tetragonal Al2CS (No. 122), Ca_Al center
functional: the study of a defect (r2SCAN, against HSE06's band edges)
defect formation energy E_f (EF at midgap, most favorable chemical potentials): 4.36 eV